Calculated properties

- (111) face of TiN with NH filling all positions of the missing next nitrogen layer, C atom (in C7H13N2Ti; bonded to H, 2 C and Ti; one of 5 alike) of the adsorbed product of the step N-Ti(C5H5)(NMe2)2* + NH3 → N-Ti(C5H5)(NH2)(NMe2)* + HNMe2 (earlier: TiCp(NMe2)3 binds at N-H and loses NMe2 as HNMe2), areal coverage of 1.08 per square nanometer: r²SCAN+rVV10 (remark: an idealized termination; the product may have lower forms) d(C–H) 1.08 angstrom, shortest C-C bond distance 1.40 angstrom, upper end of the C–C bond-length range 1.41 angstrom, d(C–Ti) 2.47 angstrom, z coordinate relative to the highest non-hydrogen atom of the slab without adsorbate 4.2 angstrom
- Ti2N (space group P42/mnm), In migration by the vacancy mechanism, on Ti's site, paired with a vacancy of Ti: RPBE on r²SCAN geometries (remark: the same calculation in r2SCAN missed its lab check) activation energy of diffusion at a fixed vacancy concentration 1.24 eV
- threefold-coordinated Si atom bonded to two O and one Si near the interface of SiO2 on Si0.75Ge0.25(110) strained to the in-plane lattice constant of Si, 1.4 Å into the amorphous SiO2 from interface 1, total charge 0, reaction: Si-F + H2O → Si-OH + HF: RPBE + transition-state theory with a kT/h prefactor (remark: one path at one site in one model; an end point may not be fully relaxed; more than one step, with one saddle converged; the reactants have a lower arrangement; not checked against measurements) log10 of the ZPE-corrected forward rate constant in s⁻¹ at 125 °C 8.1, log10 of the ZPE-corrected forward rate constant in s⁻¹ at 400 °C 10.3
- amorphous InGaZnO_x (In/Ga/Zn molar ratio 3/2/1), O atom (bonded to 1 In and 2 Ga; 2.81 Å from the defect) at an O vacancy (charge 0; the missing O was bonded to 1 In and 2 Ga; nearest metals Ga at 1.5 Å, Ga at 1.7 Å, In at 2.7 Å, Ga at 3.3 Å and Zn at 3.6 Å): HSE06 on r²SCAN geometries (remark: such values missed their lab check; a learned potential made the glass) ¹⁷O quadrupolar coupling constant C_Q 5.36 MHz
- S-covered Rh(100) at a coverage of 3.5 S atoms/nm², starting from the clean surface, reaction H2S(g) → S(surface) + H2(g), 1.15 nm² surface cell: rev-vdW-DF2//r²SCAN+rVV10 (remark: r2SCAN+rVV10 missed its lab check) coverage-averaged reaction energy, 0 → this coverage -2.91 eV
- Mo(110)/a-Al2O3/Mo(110) stack with 6.2 extra O atoms per nm², added Cl atom (bonded to 2 Al at 2.22 to 2.49 Å and 1 Mo at 2.48 Å; 2.2 Å into the amorphous Al2O3 from the electrode's outer plane) at interstitial Cl (2.2 Å into the amorphous Al2O3 from the electrode's outer plane) in a stack: r²SCAN ΔSCF (remark: atoms' shifts narrowly missed their lab check; one small model of the interface; the stack has a lower, rebuilt form; includes a wider rearrangement of the stack; the oxide's binding energies are probably too high) Cl 2p3/2 XPS peak position in binding energy (EF = 0, calibrated to one measured peak) 199.84 eV
- an O vacancy with added NH near the interface of amorphous SiO2 on amorphous InGaZnO4 (model 2), 1.3 Å into the amorphous InGaZnO4 from interface 2: hybrid DFT (HSE06) (remark: one site in one model; the passivant doesn't stay bonded at the defect; the defect moves or rebonds away from this site; this method missed its lab check) isotropic N-14 hyperfine coupling constant of the atom with the largest spin density, charge state +5 43.0 MHz
- inverse spinel zinc orthostannate (space group No. 91), Sc_{Zn} center, 4a site, CN = 6 (O), d_avg = 2.13 Å: r²SCAN with HSE06 band edges + a hydrogenic model with r²SCAN's band mass (remark: less sure for a partly filled d or f shell; the host's gap may be too narrow; this method missed its lab check) transition level ε(1+/0) measured from the VBM 3.24 eV, donor ionization energy (1+/0) 0.03 eV
- gas-phase dissociative electron attachment e⁻ + SbCl2(NHtBu) → SbCl(NHtBu)⁻ + Cl: r²SCAN-D4//ωB97X-D3(BJ) (remark: not checked against measurements) thermochemical onset at 0 K 2.09 eV
- ferroelectric orthorhombic hafnium dioxide, F_{O}–Sc_{Hf}, minimum-energy configuration at every charge state: DFT (r2SCAN) (remark: not checked against measurements) algebraically smallest eigenvalue of Pij, the elastic dipole tensor, in the 0 charge state (positive if the crystal expands) -1.9 eV, intermediate eigenvalue of the elastic dipole tensor in charge state 0 (positive for lattice expansion) 1.0 eV, largest principal value of the elastic dipole tensor in charge state 0 (positive for lattice expansion) 2.5 eV
- monoclinic ZrO2 (space group P21/c), Be on Zr's site, net spin 0 μB at charge 0 and 1 μB at charge -1, in a metastable form at charge -1: DD-r²SCAN (remark: it has rearranged away from the named sites; the same atoms are lower as another defect; one charge is never the lowest (negative U); one vibration describes it poorly; from an extrapolated curve; such values missed their lab check) Huang–Rhys factor for lattice relaxation after the charge-state change -1 → 0, evaluated in charge state 0 31, Huang–Rhys factor for lattice relaxation after the charge-state change 0 → -1, evaluated in charge state -1 97
- single Ru adatom on Mg-substituted Ta(110) (Mg in 1/4 of the top layer): RPBE (remark: the same calculation in r2SCAN+rVV10 missed its lab check on metal adatoms; the adatom is metastable, as it's lower once it enters or rearranges the surface; the added element's arrangement is assumed) adsorption energy relative to the free atom (negative = bound) -6.462 eV
- bare Cu(110), band of the umbrella of CH3 bonded to Si (3 modes per cell) at the reacting site after the step SiMe3(NMe2) → SiMe3* + NMe2*, 1.1 nm² cell: rev-vdW-DF2 (remark: such values missed their lab check in r2SCAN+rVV10; the product may have lower forms) harmonic vibrational frequency (intensity-weighted average) 1212 cm⁻¹
- zinc-blende AlAs (space group F-43m), Si on Al's site next to interstitial H, charge 0: DFT (r2SCAN) (remark: such values missed their lab check, which had only other elements; one k-point can split like atoms by about 0.3 eV) ΔEB(Al 2p) relative to the perfect crystal (initial state, mean of 3 atoms 3.0 Å from the defect centre) 0.00 eV, ΔEB(Al 2p) relative to the perfect crystal (initial state, mean of 4 atoms 4.3 Å from the defect centre) 0.06 eV, ΔEB(Al 2p) relative to the perfect crystal (initial state, mean of 3 atoms 5.2 Å from the defect centre) -0.07 eV
- wurtzite AlN (space group P63mc), Sc on Al's site next to Si on Al's site, charge 0, spin 1/2, about C1 symmetry, nucleus: Al with 4 N at 1.87 to 1.94 Å, 2.97 Å from the atom with the most spin: r²SCAN on HSE06 geometries (remark: the isotropic part lacks core polarization) ²⁷Al Fermi contact coupling A_iso 3.07 MHz, axial part b of the aluminum-27 hyperfine interaction (A∥ = A_iso + 2b) 6.50 MHz
- pre-abstraction complex for Nb(CH3)3Cl2 + H → Nb(CH2)(CH3)2Cl2 + H2 (gas phase), spin-1/2 state: PBE0-D3(BJ)//ωB97X-D3(BJ) (remark: not checked against measurements) 298 K enthalpy referenced to the isolated reactants -1.6 kJ mol⁻¹
- missing nitrogen atom with 2 added hydrogen atoms near the Si(001)/Si2N2O interface, d_int = 0.2 Å (in Si, from interface #1): hybrid DFT (HSE06) (remark: one site in one model; the passivant doesn't stay bonded at the defect; the defect moves or rebonds away from this site) spin-only total magnetic moment of the supercell, charge state +3 0.00 μB
- adsorbate-free Mo (110) facet, C atom (bonded to 3 H and N; one of 4 alike) of intact adsorbed Hf(NEtMe)4, areal coverage of 0.65 per square nanometer: PBEsol ΔSCF on r²SCAN+rVV10 geometries (remark: its lab check passed, but had no case like this) BE(C 1s) relative to the Fermi edge with single-line experimental calibration 285.49 eV
- alpha-cristobalite SiO2 (101) surface, single silanol coverage 4.9 /nm², reaction O-Cr(acac)2* + H2O → O-Cr(OH)(acac)* + Hacac (co-reactant's ligand exchange; following O-H* + Cr(acac)3 → O-Cr(acac)2* + Hacac; the grafted Cr is bonded to one O and one OH of the surface), 1.63 nm² surface cell: rev-vdW-DF2//r²SCAN+rVV10 (remark: not checked against measurements) precursor-state adsorption energy before reaction (negative = bound) -0.81 eV, energy of the separated products relative to the separated reactants 1.80 eV, best-site reaction energy including product desorption, from separated reactants to separated products (best of the sites found) 1.31 eV, reaction energy excluding product desorption (separated reactants to adsorbed products) 0.23 eV, energy required to desorb the gaseous product 1.57 eV
- HZO (space group No. 7), Al_{Zr}–Si_{Hf}, polar orthorhombic phase, Hf and Zr in alternate (001) planes, charge 0, spin 1/2, about C1 symmetry, nucleus: Si with 6 O at 1.74 to 1.86 Å, part of the defect, 1.79 Å from the atom with the most spin: hybrid DFT (HSE06) (remark: a lower, rearranged state exists) net spin within the atom's Voronoi cell -0.013 electrons, s-orbital spin population in the atom's PAW sphere -0.004 electrons, p-projected spin magnetization within the atom's PAW sphere -0.007 electrons, integrated d spin density inside the atomic PAW sphere -0.003 electrons
- V_N near the Al2SiO5/GaN(0001) interface, GaN (000-1) N-face against Al2SiO5, interface 2, 3.5 Å into GaN, site bonded to 4 Ga: hybrid DFT (HSE06) (remark: one site in one model; a metastable level; not converged with the cell's size; an unsure charge correction; this method missed its lab check) E(+2/+1) − EV, with EV of amorphous Al2SiO5 2.07 eV, trap level (+2/+1) below EC of a-Al2SiO5 3.64 eV
- rutile stannic oxide, Cd_{Sn} center, minimum-energy configuration at every charge state: DD-r²SCAN (remark: the supercell may bias an open shell's anisotropy; not checked against measurements) slope of the defect formation energy versus biaxial strain in the (001) plane (tensile positive) for charge state 0 -39 meV/%, formation energy change per unit tensile strain under [100] uniaxial stress, defect charge 0 -8 meV/%
- indium gallium zinc oxide (space group No. 160), Au_{In} center, ordered host, 1×10²⁰ defects per cm³ in charge state +2, excluding free-carrier scattering: HSE06 (partly with r²SCAN force constants) + T-matrix and Boltzmann transport (remark: the same calculation in r2SCAN missed its lab check on dopants that give free carriers; the defect's scattering is probably a little low; the change in the bonds probably reaches beyond the atoms calculated; the real, disordered material conducts heat much less well) mean phonon scattering rate at 0.5 THz due solely to defect-induced IFC changes 0.030 ns⁻¹, mean phonon scattering rate at 1 THz due solely to defect-induced IFC changes 0.46 ns⁻¹, mean phonon scattering rate at 1.5 THz due solely to defect-induced IFC changes 2.6 ns⁻¹, mean phonon scattering rate at 2 THz due solely to defect-induced IFC changes 11 ns⁻¹
- gaseous Ga(OH)2, name: dihydroxogallium: binary-encounter-Bethe (BEB) theory on G0W0 levels//ωB97X-D3(BJ) (remark: this method missed its lab check) peak value of the total electron ionisation cross-section Q_ion 7.32 Å²
- gaseous EtCOOH, name: propionic acid: G0W0@ωB97X-D3(BJ)//ωB97X-D3(BJ) binding energy of occupied level 7, counted from the highest, with levels of like energy grouped 16.7 eV, binding energy of occupied level 8, counted from the highest, with levels of like energy grouped 16.9 eV, binding energy of occupied level 9, counted from the highest, with levels of like energy grouped 17.2 eV, binding energy of occupied level 10, counted from the highest, with levels of like energy grouped 19.9 eV
- amorphous InGaZnO_x (In/Ga/Zn molar ratio 2/3/1), O atom (bonded to 1 In and 2 Ga; 3.61 Å from the defect) at an O vacancy holding one H (charge -1; as H on metal; the missing O was bonded to 2 In and 2 Ga; nearest metals Ga at 1.8 Å, In at 2.4 Å, Ga at 2.5 Å, In at 3.1 Å and In at 3.3 Å): DFT (r2SCAN) (remark: not checked against measurements; a learned potential made the glass; it may ionize in a larger cell; metals trap two of the electrons, and in HSE06 such forms are almost never as stable as charge +1; without the cell's charged background, about 0.2 eV higher per unit of positive charge; with the core hole its sign may differ) initial-state O 1s core-level binding energy shift relative to the O average in the defect-free film -0.64 eV, O 1s binding energy shift in the initial-state approximation, relative to the same atom without the defect -0.01 eV
- diamond-cubic germanium, V_{Ge}–V_{Ge}, net magnetization 1 μB (q = -1), 2 μB (q = -2): HISS (remark: the spin is unsure; such values missed their lab check) ΔE_rel at q = -1, initial geometry q = -2 0.13 eV, Huang–Rhys factor for lattice relaxation after the charge-state change -2 → -1, evaluated in charge state -1 12, accepting-mode phonon energy ħΩ for charge state -1, along the -1/-2 configuration coordinate 11 meV, ΔE_rel at q = -2, initial geometry q = -1 0.07 eV, Huang–Rhys factor for lattice relaxation after the charge-state change -1 → -2, evaluated in charge state -2 5.5, accepting-mode phonon energy ħΩ for charge state -2, along the -1/-2 configuration coordinate 13 meV
- β-Si3N4(0001) with OH and NH coverages of 6.0 and 6.0 nm⁻², band of the umbrella of CH3 bonded to Si (3 modes per cell) at the reacting site after the step O-H* + SiMe3(NMe2) → O-SiMe3* + HNMe2, cell area 1.5 nm²: r²SCAN+rVV10 (remark: such values missed their lab check in r2SCAN+rVV10; the product may have lower forms) position of the band's lowest-lying mode in the harmonic approximation 1274 cm⁻¹, ω_harm (highest mode of the band) 1285 cm⁻¹, ω_harm for an E-field along the surface normal 1283 cm⁻¹, harmonic vibrational wavenumber for polarisation in the surface plane 1276 cm⁻¹
- indium(III) arsenide (space group No. 216), (110) biaxial tension, equal in-plane strains, zero out-of-plane normal stress: RPBE (remark: not checked against measurements) biaxial σ_ideal (true stress, first peak) 7.22 GPa, biaxial engineering strain at peak stress 16 %
- thermal ALD of CuAl2 on Al-terminated θ-CuAl2(001) from [Cu(Me-amd)]2, then AlH3(N(CH3)3), doses: 10 Pa for 2 s then 100 Pa for 10 s, with 5 s purges, Me-amd: N,N'-dimethylacetamidinate: a mean-field microkinetic model on r²SCAN+rVV10//rev-vdW-DF2 (worse than guessing on published processes) (remark: this model missed its lab check; growth from the precursor alone may be false; the precursor already loosens a ligand as it lands; the model has no sink for the precursor's carbon, so any that stays limits growth; saturation is unsure, as dense layers rebuild the surface; unlimited, CVD-like growth from an endless supply of gas, off the film's composition, with solid C favoured; the co-reactant alone keeps depositing its own metal; not yet steady) net areal density of Cu atoms added per cycle at 300 °C 180 atoms/nm²
- reaction of adsorbed Al(CH3)2Cl with adsorbed ZrF4 to adsorbed Al(CH3)2ClF and adsorbed ZrF3 on Al-terminated D0₂₃-ZrAl3(110): RPBE//rev-vdW-DF2 (remark: only an estimate, as no saddle converged; further bonds break past the saddle) ΔE‡ from the separately adsorbed reactants 1.28 eV
- amorphous InGaZnO_x (In/Ga/Zn molar ratio 10/1/1), In atom (neighbours O at 2.06, 2.07, 2.12, 2.16 and 2.17 Å; nearest metal In at 3.14 Å; 4.66 Å from the defect) at an O vacancy holding one H (charge 0; as H on metal; the missing O was bonded to 3 In and 1 Ga; nearest metals Ga at 1.8 Å, In at 2.3 Å, In at 2.5 Å, In at 2.8 Å and In at 3.5 Å): LAK on r²SCAN geometries (remark: a learned potential made the glass; it may ionize in a larger cell; this form is never the stable one in HSE06) s-orbital spin population in the atom's PAW sphere 0.003 electrons, p-projected spin density integrated over the atomic PAW sphere 0.003 electrons, d contribution to the atomic spin moment inside the PAW sphere 0.001 electrons